{"compound": "one Mn atom on free-standing monolayer 1T-HfS2 with two S vacancies, one in each face and as close as they can be", "method": "RPBE on r2SCAN+rVV10 geometries", "remark": "the same calculation in r2SCAN+rVV10 missed its lab check", "E_ads at the most favorable site, referenced to the isolated atom, positive for binding [eV]": 2.47, "saddle-point energy for passing through, measured from the free-atom limit [eV]": -0.70, "energy of the most strongly bound site measured from the adatom state on the pristine sheet [eV]": -0.44, "energy difference between the penetration transition state and an adatom on the pristine sheet, positive if the transition state is higher [eV]": 1.33}
{"compound": "lone iridium adatom at an A step on Ir(111) whose edge has titanium in every second site", "method": "transition-state theory on PBEsol with r2SCAN+rVV10's prefactor", "remark": "the same calculation in r2SCAN+rVV10 missed its lab check on barriers; the added element's arrangement is assumed", "single-path rate of terrace migration by hopping at 25 °C [s⁻¹]": 4300, "single-path rate of terrace migration by hopping at 100 °C [s⁻¹]": 250000, "single-path rate of terrace migration by hopping at 250 °C [s⁻¹]": 2.5e+07, "single-path rate of terrace migration by hopping at 400 °C [s⁻¹]": 3.2e+08}
{"compound": "amorphous WO3 slab with a surface OH density of 4.1 per nm², modeling the native oxide on tungsten", "system": "tricarbonyl(trimethylenemethane)ruthenium adsorbed on a full inhibitor layer of trimethoxy(propyl)silane (bound by Si(nPr)(OMe)3 + H* → SiC5H13O2* + CH4O; 2.0 per nm²), less one molecule per cell,, at a gas pressure of 10 Pa, in a 1.46 nm² simulation cell", "method": "transition-state theory on optB88-vdW//r2SCAN+rVV10", "remark": "not checked against measurements; one patch of a glass that a learned potential made; with estimated vibrations", "lg θ_eq for molecular adsorption at 250 °C, with no reactions considered": -4.3}
{"compound": "(10-14) MgCl2", "system": "reaction Mg* + 2 Cl* + NMe3(g) → Mg vacancy + MgCl2(NMe3)(g) at a top Mg atom (originally bonded to 5 Cl), cell area 1.56 nm²", "method": "rev-vdW-DF2//r2SCAN+rVV10", "remark": "not checked against measurements", "overall reaction energy per removed atom [eV]": 1.79}
{"compound": "clean RuAl(110) slab", "system": "C atom (bonded to 3 H and C; one of 2 alike) of intact adsorbed AlMe2(OiPr), at a coverage of 1.00/nm²", "method": "r2SCAN ΔSCF on r2SCAN+rVV10 geometries", "remark": "not checked against measurements; at best metastable, as a reacted form is lower", "core-level C 1s binding-energy shift (relative to C bonded to 3 H and C in gaseous AlMe2(OiPr), after adding the adsorbate-free surface's work function) [eV]": -0.92, "initial-state part of the C 1s shift (relative to C bonded to 3 H and C in gaseous AlMe2(OiPr), after adding the adsorbate-free surface's work function) [eV]": 1.58, "final-state (screening) part of the C 1s shift (relative to C bonded to 3 H and C in gaseous AlMe2(OiPr), after adding the adsorbate-free surface's work function) [eV]": -2.50}
{"compound": "Y–Xe pair (neutral atoms, isolated)", "system": "lowest-energy state found, with respect to the isolated atoms", "method": "scalar-relativistic ωB97M-V", "remark": "not checked against measurements", "V(r = 0.8 Å) [eV]": 630.3, "V(r = 0.9 Å) [eV]": 406.1, "V(r = 1 Å) [eV]": 274.4, "V(r = 1.1 Å) [eV]": 190.8, "V(r = 1.2 Å) [eV]": 134.7, "V(r = 1.3 Å) [eV]": 96.13}
{"compound": "TaC", "space_group": "Fm-3m, no. 225", "system": "aluminum atoms randomly occupying tantalum lattice sites, Ta-site fraction 6%, overall site fraction 2.9/100", "method": "r2SCAN on PBEsol geometries", "rough proportion of the projected density of states (PDOS) at the Fermi energy due to tantalum [%]": 83, "rough proportion of the projected density of states (PDOS) at the Fermi energy due to carbon [%]": 17, "rough proportion of the projected density of states (PDOS) at the Fermi energy due to aluminum [%]": 0.0}
{"compound": "amorphous In-Zn mixed oxide with a molar In-to-Zn ratio of 1:1", "system": "O atom (bonded to 3 In and 1 Zn; 3.52 Å from the defect) at an O vacancy (charge +2; the missing O was bonded to 4 In; nearest metals In at 2.1 Å, In at 2.3 Å, In at 2.6 Å, In at 2.7 Å and Zn at 3.0 Å)", "method": "HSE06 on r2SCAN geometries", "remark": "such values missed their lab check; a learned potential made the glass; includes a lasting rearrangement of the glass", "¹⁷O quadrupole coupling constant (C_Q) [MHz]": -2.53}
{"compound": "aqueous oxidation of the Ge-Ge bond of GeH3-GeH3 (a cluster model of germanium) by H2O2", "system": "microsolvated by 3 additional waters, 1 mol/L etchant, concerted oxidation", "method": "ωB97M-V/C-PCM//B3LYP-D4", "remark": "this method missed its lab check; B3LYP-D4 and ωB97M-V disagree, so the saddle may be misplaced; probably too high, as this functional overestimates saddles with a long O-O bond; ωB97M-V's barriers for Ge and SiGe are far above those from measured etch rates", "Gibbs free energy barrier at 25 °C (largest rise from the reactants or any preceding minimum) [kJ/mol]": 182.9, "per-bond log10 TST rate (rate in s⁻¹) for 1 M etchant at T = 25 °C": -19.2}
{"compound": "the gas-phase dissociative ionization e⁻ + MnO(OH)2 → Mn(OH)2⁺ + O + 2 e⁻", "method": "r2SCAN-D4//ωB97X-D3(BJ)", "remark": "not checked against measurements", "thermodynamic threshold energy at 0 K [eV]": 12.77}
{"compound": "cubic diamond (C)", "system": "C–H defect pair (C(i)–H(i)), most stable configuration of each charge state", "method": "HSE06", "thermodynamic transition level ε(+1/0) relative to the valence band maximum at a hydrostatic volumetric strain of -1.5% [eV]": 1.075, "thermodynamic transition level ε(+1/0) relative to the valence band maximum at a hydrostatic volumetric strain of +1.5% [eV]": 1.061, "charge transition level ε(+1/0) relative to the VBM at -2% biaxial strain in the (001) plane, most favorable defect orientation [eV]": 0.833, "charge transition level ε(+1/0) relative to the VBM at +2% biaxial strain in the (001) plane, most favorable defect orientation [eV]": 0.769, "Fermi level above E_V at which the stable charge state changes between +1 and 0, for the lowest-energy defect orientation at -1% strain under uniaxial stress along [110] [eV]": 1.016, "Fermi level above E_V at which the stable charge state changes between +1 and 0, for the lowest-energy defect orientation at +1% strain under uniaxial stress along [110] [eV]": 1.006}
{"compound": "molybdenum (110) surface, bare before adsorption, with 3.6 × 10¹⁴ F atoms/cm² adsorbed", "system": "removal of one surface atom as Mo(g), cell area 0.84 nm²", "method": "r2SCAN+rVV10", "remark": "not checked against measurements; an upper bound", "lowest-energy removal cost among the sites examined, any ligands taken off the surface [eV]": 7.10}
{"compound": "rutile TiO2 with 2 Y for Ti and 1 O vacancy in 8 formula units", "system": "lowest arrangement found, (101) film clamped to the lattice of SnO2, space group P1, the ideal rutile cell's axes", "method": "PBEsol on r2SCAN+rVV10 geometries", "remark": "this method missed its lab check", "ion-clamped dielectric constant in the a direction": 5.34, "high-frequency relative permittivity ε_∞ in the b direction": 5.32, "clamped-ion dielectric constant in the c direction": 5.90}
{"compound": "atomic O adsorbed on GaN(0001), with OH on three in four of the top Ga atoms and H2O on the rest", "system": "surface coverage 0.95 /nm²", "method": "r2SCAN+rVV10", "remark": "the slab has an unscreened polarization field; the surface is metastable, as it has a lower form; a bond of the surface opens", "surface preparation energy (distortion to the adsorption geometry) [eV]": 2.03, "interaction energy between the distorted adsorbate and distorted surface [eV]": -4.05, "non-local van der Waals contribution to the adsorption energy [eV]": -0.12, "adsorption-induced change in zero-point energy [eV]": 0.09, "highest harmonic wavenumber of the adsorbate [1/cm]": 915}
{"compound": "regular Si–O bond near the interface between amorphous SiO2 and amorphous HfO2 on top of it", "system": "1.3 Å into the amorphous SiO2 from interface 1, total charge 0, reaction: Si-O + HF → Si-F + H-O", "method": "RPBE", "remark": "one path at one site in one model; an end point may not be fully relaxed; not checked against measurements", "final-state energy on the reaction path, measured from the unreacted neutral site and isolated HF [eV]": 1.88}
{"compound": "In-Ga-Zn oxide (amorphous, 3:1:2 metal atomic ratio)", "system": "O atom (neighbours Zn at 1.95 Å (which has 4 O), In at 2.04 Å (5 O), In at 2.08 Å (5 O); 3.53 Å from the defect) at an O vacancy holding one H (charge -1; as H on metal; the missing O was bonded to 1 In, 1 Ga and 2 Zn; nearest metals Zn at 1.9 Å, Ga at 1.9 Å, Zn at 2.4 Å, In at 3.2 Å and Ga at 3.4 Å)", "method": "r2SCAN ΔSCF", "remark": "not checked against measurements; a learned potential made the glass; it may ionize in a larger cell; metals trap two of the electrons, and in HSE06 such forms are almost never as stable as charge +1; without the cell's charged background, about 0.2 eV higher per unit of positive charge", "O 1s core-level binding energy shift relative to the O average in the defect-free film [eV]": -0.50}
{"compound": "N on an outer site of S in free-standing monolayer TiS3", "method": "HSE06", "remark": "such sites, shapes and spins missed their lab check", "N_↑ − N_↓ (q = +1) [μB]": 0.0, "nearest-neighbor N–S distance in charge state +1 [Å]": 1.72, "Bader net charge on nitrogen in charge state +1 [e]": -1.18, "N_↑ − N_↓ (q = 0) [μB]": 1, "nearest-neighbor N–S distance in charge state 0 [Å]": 1.64, "Bader net charge on nitrogen in charge state 0 [e]": -1.25}
{"compound": "Si(100)-(2×1), with one H on each dimer atom", "system": "band of the antisymmetric C-H stretch of CH3 bonded to N (one mode per cell) at the reacting site after the step Si-H* + Hf(NEtMe)4 → Si-NEtMe* + HfH(NEtMe)3, 1.2 nm² cell", "method": "PBEsol", "remark": "not checked against measurements; the product may have lower forms; rough, from few k-points", "in-plane IR intensity per cell (x + y) [km/mol]": 7.5}
{"compound": "uncovered (111) face of copper", "system": "band of the in-plane vibration of H bonded to three Cu (the higher in wavenumber of 2 such; one mode per cell) at the reacting site after the step aniline → NHPh* + H* (aniline dissociates at a bond to H), simulation cell of 0.9 nm²", "method": "r2SCAN+rVV10", "remark": "such values missed their lab check in r2SCAN+rVV10; the product may have lower forms", "band position (harmonic approximation) [1/cm]": 836, "harmonic frequency with H replaced by D [1/cm]": 591}
{"compound": "polar orthorhombic (Pca21) Hf0.5Zr0.5O2 with Sc on 6.25% of the cation sites and W on 3.12% of the cation sites", "system": "stress-free, one quasi-random Zr15Hf14Sc2WO64 cell", "method": "r2SCAN+rVV10", "average low-frequency dielectric constant at constant strain": 23.6, "static dielectric constant for E ∥ a (long axis), clamped cell": 20.5, "low-frequency dielectric constant along [010], clamped cell": 25.5, "clamped static relative permittivity along the polar axis c": 24.7}
{"compound": "gaseous Rh(dmae)⁻", "system": "quartet, anion of: (2-dimethylaminoethoxo)rhodium", "method": "r2SCAN-D4//ωB97X-D3(BJ)", "remark": "the doublet is spin-contaminated, so the true gap may differ much; a ground state's spin is unsure", "E_el(doublet) − E_el(quartet) [eV]": 0.15}
{"compound": "Mg-doped wurtzite ZnO (50% of cations replaced), dopants in full columns along [0001]", "system": "variable-cell relaxation to zero stress, Zn24Mg24O48 supercell", "method": "r2SCAN", "remark": "not checked against measurements", "open-circuit LA velocity along c, v_L^D [km s⁻¹]": 7.10}
{"compound": "AlN", "system": "Si dopant on an Al site (Si(Al)), most stable configuration of each charge state", "method": "HSE06", "remark": "not checked against measurements", "thermodynamic transition level ε(+1/-1) relative to the valence band maximum at a hydrostatic volumetric strain of -1.5% [eV]": 5.595, "thermodynamic transition level ε(+1/-1) relative to the valence band maximum at a hydrostatic volumetric strain of +1.5% [eV]": 5.466, "thermodynamic transition level ε(+1/-1) relative to the valence band maximum under -2% biaxial strain in the (001) plane [eV]": 5.742, "Fermi level above E_V at which the stable charge state changes between +1 and -1, for the lowest-energy defect orientation at -1% strain under uniaxial stress along [100] [eV]": 5.570, "Fermi level above E_V at which the stable charge state changes between +1 and -1, for the lowest-energy defect orientation at +1% strain under uniaxial stress along [100] [eV]": 5.474}
{"compound": "reaction Rh(acac)(cod)* + O* → Rh(cyclo[CH2CH2CHCHCH2CHCHCH])(acac)* + OH* on Rh(211)", "system": "acac: acetylacetonate, cod: 1,5-cyclooctadiene", "method": "rev-vdW-DF2", "remark": "this method missed its lab check; further bonds break past the saddle", "E_a relative to separately adsorbed reactants [eV]": 1.34}
{"compound": "amorphous In-Zn mixed oxide with a molar In-to-Zn ratio of 1:2", "system": "Zn atom (bonded to 4 O; 2.83 Å from the defect) at interstitial H (charge -1; as H on metal; nearest metals Zn at 1.5 Å, In at 2.2 Å, Zn at 2.5 Å, In at 2.6 Å and Zn at 2.8 Å)", "method": "LAK on r2SCAN geometries", "remark": "such values missed their lab check; a learned potential made the glass; usually not the lowest form at this charge; includes a lasting rearrangement of the glass", "⁶⁷Zn quadrupole coupling C_Q (eQV_zz/h) [MHz]": 19.2}
{"compound": "solution-phase SiHF2-H (in H2O)", "system": "starting species, no attack yet on the dash-marked bond", "method": "B3LYP-D4/C-PCM", "Si–H distance to the leaving group [Å]": 1.468}
{"compound": "LiNbO3-type TaLiO3", "system": "Ti dopant on a Li site (Ti(Li))", "method": "G0W0@r2SCAN + r2SCAN relaxation energies", "remark": "less sure for a partly filled d or f shell; the host's gap is unsure; not converged with the cell's size; not checked against measurements", "(+3/+2) defect level above the top of the valence band [eV]": 3.97}
{"compound": "gas-phase reaction Mo(OMe)4 → Mo(OMe)3 + OMe", "method": "PBE0-D3(BJ)", "remark": "not checked against measurements; a ground state's spin is unsure", "bond dissociation enthalpy at 298 K [kJ/mol]": 285.6, "entropy of reaction at 298 K and 1 bar [J/(mol K)]": 189}
{"compound": "nitrided 4H-SiC/SiO2 stack with (0001) and (000-1) interfaces", "system": "C atom (bonded to 4 Si at 1.78 to 1.88 Å; 3.5 Å from the defect's centre; 1.6 Å into the 4H-SiC from the interface at the Si face (0001) of 4H-SiC) at interstitial H (charge +1; 1.6 Å into the amorphous SiO2 from the interface at the Si face (0001) of 4H-SiC) in a stack", "method": "HSE06", "remark": "one small model of the interface", "IAO-derived net atomic charge q(C) in the ground state [e]": -1.09}
{"compound": "CoSi2", "space_group": "Fm-3m", "system": "free-standing 0.71 nm thick (100) film, 5 atomic layers, both faces Si-terminated, 300 K, current along [011]", "method": "r2SCAN", "remark": "not checked against measurements", "ballistic conductance normalised to width [G₀/nm]": 7.17, "ballistic conductance per unit cross-sectional area [×10¹⁵ S/m²]": 0.784, "ratio of ballistic conductance per cross-sectional area to that of the bulk": 0.982, "fraction of bulk conductivity at the same constant scattering time": 0.876}
{"compound": "HNEtMe adsorbed on α-quartz SiO2(0001) with 9.7 geminal silanols per nm²", "system": "coverage 0.70 per nm², reacted: C3H10N (with H from the surface, unbound)", "method": "r2SCAN+rVV10", "remark": "this method missed its lab check; other products may be lower", "adsorption energy with surface reaction, referenced to the gas-phase molecule (exothermic negative) [eV]": -0.93}
{"compound": "OH-terminated amorphous Al2O3 (7.2 OH nm⁻²)", "system": "C atom (in a molecule with no bond to the surface; bonded to 3 H and Si; C-Si 1.86 Å; one of 2 alike) of intact adsorbed SiMe3Cl, at a coverage of 0.90/nm²", "method": "r2SCAN on r2SCAN+rVV10 geometries", "remark": "one small patch, and a learned potential made the glass; the surface is metastable, as it has a lower form; at best metastable, as a reacted form is lower", "Bader atomic charge q(C) in the electronic ground state [e]": -0.73, "Bader charge of C with the core hole (hole charge included) [e]": -1.40, "gain in QTAIM electron population of the adsorbate due to the core hole (exaggerates the charge transfer)": 0.05}